bare h-La₂O₃(0001), O atom (in C5H7O2; bonded to C, and to 3 La of the surface) of reacted acetylacetone (enol) (split into C5H7O2 (on La) and H (on O)), adsorbate coverage of 0.83 per nm² by r2SCAN+rVV10 (remark: other products may be lower) → bond length d(O-C) 1.27 Å, shortest O–La_surf bond distance 2.59 Å, maximum O–La bond distance to the substrate 2.99 Å, height relative to the topmost heavy atom of the surface before adsorption 1.2 Å
bare, unpassivated (001) surface of the monoclinic polymorph of HfO₂, O atom (bonded to C, and to Hf of the surface) of intact adsorbed Mo(CO)6, adsorbate coverage of 0.95 per nm² by r2SCAN+rVV10 (remark: the surface is metastable, as it has a lower form; a bond of the surface opens) → bond length d(O-C) 1.20 Å, O–Hf(surf) bond length 2.22 Å, height relative to the topmost heavy atom of the surface before adsorption 1.1 Å